DFT results

Calculations on a (112̄0) slab of ordered AlP₀.₅As₀.₅ (R3m) (3.9 Å film) with vdW-DF-cx yield an EA of 3.57 eV.
Calculations on a (100) slab of HInO₂ (Pmn2₁) (8.3 Å film) with PBE0@PBE yield an EA of 4.04 eV.
Calculations on a (010) slab of ordered Ga₀.₅Al₀.₅N (Cm) (7.9 Å film) with revPBE+D3 yield an EA of 3.29 eV.
With DFT (PBE), we obtain for the (110) surface of chalcopyrite ZnSnP2 (I-42d) (6.0 Å film) an EA of 4.79 eV. In the lab, ZnSnP2 (chalcopyrite, I-42d) shows an electron affinity of 4.25 eV.
With HSE03, we obtain for a (010) slab of TiO₂ (Pnma) (5.7 Å film) an EA of 4.09 eV. As measured, TiO2 (phase not stated) has an electron affinity of 4.1 eV (from conduction band minimum versus vacuum).
Calculations on a 2D sheet of ordered MoS₀.₅Se₁.₅ (P2₁/m) (1 layer) with PBE+D3(BJ) (remark: doubtful) yield an EA of 3.70 eV.
With DFT (PBE), we obtain for a neutral oxygen vacancy (V_O) in a sheet of PbO (36-atom cell) an EA of 2.08 eV.
With WC, we obtain for In substituting for Sn in a sheet of SnZnS2 (11.1% In) (remark: doubtful) an EA of 5.44 eV.
Calculations on a 2D sheet of 2H-WTe₂ (2 layers) with vdW-DF-cx yield an EA of 3.77 eV.
Calculations on a sheet of ZrSnS4 (P2/m) (1 layer) with revPBE yield an EA of 6.20 eV.
With DFT (PBE), we obtain for the (100) surface of Ag2ZnSiSe4 (I-4) (9.0 Å film) an EA of 4.32 eV.
Calculations on a (001) surface slab of LiBr (about 14 Å thick, with Ag for the outermost Li) with DFT (PBE) yield an EA of 3.48 eV.
Calculations on a 2D sheet of 3R-MoSSe (1 layer) with SCAN (remark: doubtful) yield an EA of 4.46 eV.
With HSE06 hybrid DFT, we obtain for the (10-10) surface of Pb2SnSeTe2 (P-3m1) (11.8 Å film) an EA of 3.94 eV.
Calculations on a (010) slab of ordered Hf₀.₅Zr₀.₅O₂ (Pc) (5.0 Å film) with HSE06@PBE yield an EA of 3.13 eV.
With DFT (PBE), we obtain for a (001) slab of alpha-cristobalite SiO₂ (P4₃2₁2) (7.1 Å film) an EA of 4.55 eV. As measured, SiO2 (amorphous) has an electron affinity of 0.9 eV (300 K, approximate).
Calculations on a (112̄0) slab of ordered Ga₀.₅Al₀.₅As₀.₅Sb₀.₅ (P3m1) (6.3 Å film) with HSE06 hybrid DFT yield an EA of 4.31 eV.
With DFT (PBEsol), we obtain for a (001) slab of NaPF₆ (Fm3̄m) (3.9 Å film) an EA of 1.95 eV.
Calculations on the (11-20) surface of CaBe2As2 (P-3m1) (7.7 Å film) with DFT (PBEsol) yield an EA of 2.84 eV.
With DFT-LDA, we obtain for the (100) surface of CdZn4Se5 (I-4m2) (8.0 Å film) an EA of 4.16 eV.
With DFT (PBE), we obtain for a (110) slab of 3C-SiC (7.7 Å film, hydrogen-capped) an EA of 3.09 eV.
Calculations on a (112̄0) slab of ordered Ga₀.₅Al₀.₅As (P3m1) (6.0 Å film) with PBE+D4 yield an EA of 4.52 eV.
With revPBE+D3, we obtain for a (110) slab of CaSrPBr (P4/mmm) (9.2 Å film) an EA of 2.50 eV.
With DFT (PBE), we obtain for a (100) slab of wurtzite-derived ZnSiN₂ (10.6 Å film) an EA of 3.55 eV.